| Crystal | System | Method | Remark | d_TS(H–O) of the bond formed in the reaction [Å] | d_TS(C–Si) of the bond formed in the reaction [Å] | C–H separation at the saddle point for the bond that breaks [Å] | O–Si separation at the saddle point for the bond that breaks [Å] | Lower limit of the transition-state imaginary frequency [1/cm] |
|---|---|---|---|---|---|---|---|---|
| amorphous SiO2 with 4.1 OH per nm² | reaction BuCCH → C6H9* + H* (by C-H scission, opening one of the surface's Si-O bonds; BuCCH = 1-hexyne), 1.45 nm² cell | r2SCAN+rVV10 | one patch of a glass that a learned potential made; the slab has a lower form | 1.33 | 1.94 | 1.26 | 1.90 | 933 |